According to r2SCAN+rVV10, YAgRbCl6 in C2, monoclinic has a maximum spin moment within an atomic sphere of 0.40 Bohr magnetons.
At the r2SCAN meta-GGA level, SnCoSc4 in C2/c, monoclinic shows a maximum spin moment within an atomic sphere of 0.43 Bohr magnetons.